DFT results

We ran r2SCAN meta-GGA on rhombohedral CsRbNb2O6 (space group R3m) and found that its volume is 15 Å³/atom. When tetragonal RbHgF3 (space group I4/mcm) is calculated with HSE06 hybrid DFT, the calculated least direct gap is 2.57 eV. When rhombohedral Y2PS (space group R-3m) is calculated with r2SCAN meta-GGA, the volume is 22 Å³/atom. When hexagonal Y3Ag2Hg3 (space group P-62m) is calculated with r2SCAN+rVV10, the net moment is 0.0 μB/atom.